crystal, system, functional, remark, result
amorphous oxide with a metal composition of In:Ga:Zn = 1:1:4, "In atom (bonded to 5 O; 2.87 Å from the defect) at an O vacancy holding one H (charge +1; as H on metal; the missing O was bonded to 4 Zn; nearest metals Zn at 2.1 Å, Zn at 2.3 Å, Zn at 2.4 Å, Zn at 2.6 Å and Zn at 3.3 Å)", LAK on r²SCAN geometries, "such values missed their lab check, which had only other elements; a learned potential made the glass; includes a lasting rearrangement of the glass", quadrupole coupling C_Q of ¹¹⁵In -212 MHz
amorphous In-Ga-Zn oxide (In:Ga:Zn = 1:3:2), "In atom (bonded to 5 O and 1 H; to 6 O without the defect; 2.03 Å from the defect) at an O vacancy holding two H (charge 0; as two H on metals; the missing O was bonded to 1 In, 1 Ga and 2 Zn; nearest metals Zn at 1.7 Å, Ga at 1.9 Å, Zn at 2.3 Å, In at 2.4 Å and Zn at 3.5 Å)", DFT (r2SCAN), "such values missed their lab check, which had only other elements; a learned potential made the glass", quadrupole coupling C_Q of ¹¹⁵In 145 MHz; field-gradient asymmetry η 0.86
amorphous oxide with a metal composition of In:Ga:Zn = 5:1:6, "In atom (bonded to 6 O at 2.13 to 2.36 Å), melt-quench model no. 4, without defects", r²SCAN with semicore states, "such values missed their lab check, which had only other elements; a learned potential made the glass", quadrupole coupling C_Q of ¹¹⁵In 225 MHz
low-density a-InGaZnO4 model with ρ = 4.75 g·cm⁻³, "In atom (bonded to 6 O; 2.83 Å from the defect) at interstitial H (charge +1; as a hydroxyl; nearest metals Zn at 2.5 Å, In at 2.6 Å, Zn at 2.6 Å, In at 2.8 Å and In at 3.0 Å)", HSE06 on r²SCAN geometries, "such values missed their lab check, which had only other elements; a learned potential made the glass", quadrupole coupling C_Q of ¹¹⁵In 138 MHz
amorphous In-Zn-O with In:Zn = 1:5, "In atom (bonded to 5 O; 2.32 Å from the defect) at an O vacancy (charge +2; the missing O was bonded to 3 In; nearest metals In at 2.1 Å, In at 2.3 Å, In at 2.9 Å, Zn at 2.9 Å and Zn at 3.1 Å)", DFT (r2SCAN), "such values missed their lab check, which had only other elements; a learned potential made the glass; includes a lasting rearrangement of the glass", quadrupole coupling C_Q of ¹¹⁵In -238 MHz; field-gradient asymmetry η 0.66
In2O3 in the amorphous state, "In atom (bonded to 6 O; 2.87 Å from the defect) at interstitial H (charge -1; as a hydroxyl; nearest metals In at 2.9 Å, In at 2.9 Å, In at 2.9 Å, In at 3.0 Å and In at 3.0 Å)", HSE06 on r²SCAN geometries, "such values missed their lab check, which had only other elements; a learned potential made the glass; it may ionize in a larger cell; metals trap two of the electrons, and in HSE06 such forms are almost never as stable as charge +1; includes a lasting rearrangement of the glass", quadrupole coupling C_Q of ¹¹⁵In 221 MHz
amorphous oxide with a metal composition of In:Ga:Zn = 2:1:1, "In atom (neighbours O at 2.09, 2.12, 2.21 and 2.23 Å; H at 1.74 Å; nearest metal Zn at 3.28 Å; 1.74 Å from the defect) at interstitial H (charge -1; as H on metal; nearest metals In at 1.7 Å, Zn at 2.3 Å, Ga at 3.0 Å, In at 3.4 Å and In at 3.4 Å)", HSE06 on r²SCAN geometries, "such values missed their lab check, which had only other elements; a learned potential made the glass; usually not the lowest form at this charge", quadrupole coupling C_Q of ¹¹⁵In -357 MHz; field-gradient asymmetry η 0.63
amorphous In-Zn-O with In:Zn = 1:1, "In atom (with a share of the trapped electrons; neighbours O at 2.13, 2.20, 2.25 and 2.26 Å; nearest metal In at 2.97 Å; 1.69 Å from the defect) at an O vacancy (charge 0; the missing O was bonded to 2 In and 1 Zn; nearest metals In at 1.7 Å, Zn at 1.7 Å, In at 1.8 Å, Zn at 3.4 Å and Zn at 3.5 Å)", LAK on r²SCAN geometries, "such values missed their lab check, which had only other elements; a learned potential made the glass", quadrupole coupling C_Q of ¹¹⁵In -198 MHz; field-gradient asymmetry η 0.34
amorphous In-Ga-Zn oxide (In:Ga:Zn = 3:1:2), "In atom (neighbours O at 2.07, 2.08, 2.13, 2.20, 2.30 and 2.57 Å; nearest metal Ga at 3.34 Å; 2.49 Å from the defect) at interstitial H (charge +1; as a hydroxyl; nearest metals Zn at 2.4 Å, In at 2.5 Å, In at 2.7 Å, Ga at 3.0 Å and In at 3.0 Å)", HSE06 on r²SCAN geometries, "such values missed their lab check, which had only other elements; a learned potential made the glass", quadrupole coupling C_Q of ¹¹⁵In -298 MHz; field-gradient asymmetry η 0.84
amorphous oxide with a metal composition of In:Ga:Zn = 1:3:6, "In atom (neighbours O at 2.15, 2.18, 2.18, 2.18, 2.27 and 2.42 Å; nearest metal Zn at 3.14 Å; 2.69 Å from the defect) at interstitial H (charge +1; as a hydroxyl; nearest metals Zn at 2.5 Å, Zn at 2.7 Å, In at 2.7 Å, Zn at 2.7 Å and Ga at 2.8 Å)", HSE06 on r²SCAN geometries, "such values missed their lab check, which had only other elements; a learned potential made the glass; includes a lasting rearrangement of the glass", quadrupole coupling C_Q of ¹¹⁵In 223 MHz; field-gradient asymmetry η 0.67
amorphous oxide with a metal composition of In:Ga:Zn = 1:2:1, "In atom (bonded to 6 O at 2.07 to 2.33 Å), melt-quench model no. 1, without defects", HSE06 on r²SCAN geometries, "such values missed their lab check, which had only other elements; a learned potential made the glass; the sign means little, as η is near 1", quadrupole coupling C_Q of ¹¹⁵In 173 MHz
amorphous In-Zn-O with In:Zn = 5:1, "In atom (bonded to 5 O; to 6 O without the defect; 2.77 Å from the defect) at an O vacancy holding two H (charge +2; as one H on metal and a hydroxyl; the missing O was bonded to 4 In and 1 Zn; nearest metals Zn at 2.0 Å, In at 2.3 Å, In at 2.6 Å, In at 2.7 Å and In at 2.8 Å)", LAK on r²SCAN geometries, "such values missed their lab check, which had only other elements; a learned potential made the glass", quadrupole coupling C_Q of ¹¹⁵In 213 MHz
amorphous In-Zn oxide (In:Zn = 2:1), "In atom (bonded to 4 O; 3.65 Å from the defect) at interstitial H (charge -1; as H on metal; nearest metals In at 1.8 Å, In at 1.9 Å, Zn at 2.9 Å, In at 3.0 Å and Zn at 3.4 Å)", HSE06 on r²SCAN geometries, "such values missed their lab check, which had only other elements; a learned potential made the glass; usually not the lowest form at this charge", quadrupole coupling C_Q of ¹¹⁵In -215 MHz
amorphous oxide with a metal composition of In:Ga:Zn = 4:1:1, "In atom (bonded to 6 O at 2.11 to 2.29 Å), melt-quench model no. 2, without defects", HSE06 on r²SCAN geometries, "such values missed their lab check, which had only other elements; a learned potential made the glass", quadrupole coupling C_Q of ¹¹⁵In -128 MHz
amorphous In-Zn oxide (In:Zn = 1:2), "In atom (bonded to 5 O and 1 H; to 6 O without the defect; 2.21 Å from the defect) at an O vacancy holding two H (charge +2; as one H on metal and a hydroxyl; the missing O was bonded to 2 In and 2 Zn; nearest metals Zn at 1.9 Å, In at 2.0 Å, In at 2.3 Å, Zn at 3.0 Å and Zn at 3.5 Å)", HSE06 on r²SCAN geometries, "such values missed their lab check, which had only other elements; a learned potential made the glass", quadrupole coupling C_Q of ¹¹⁵In 137 MHz
amorphous In-Zn oxide (In:Zn = 1:3), "In atom (with a share of the trapped electrons; neighbours O at 2.20, 2.21, 2.32 and 2.32 Å; nearest metal Zn at 2.87 Å; 1.9 Å from the defect) at an O vacancy (charge 0; the missing O was bonded to 1 In and 3 Zn; nearest metals Zn at 1.7 Å, In at 1.9 Å, Zn at 1.9 Å, Zn at 2.2 Å and Zn at 3.0 Å)", DFT (r2SCAN), "such values missed their lab check, which had only other elements; a learned potential made the glass; it may ionize in a larger cell", quadrupole coupling C_Q of ¹¹⁵In -208 MHz; field-gradient asymmetry η 0.78